DFT results

pyrolusite (MnO2) was studied in r2SCAN, where its overpotential for water oxidation to O₂ equals 0.90 V, its ΔG(OH* → O*) equals 2.13 eV, its Gibbs free energy of OH adsorption equals 1.20 eV and its absolute deviation of ΔG_O − ΔG_OH from 1.6 eV equals 0.53 eV.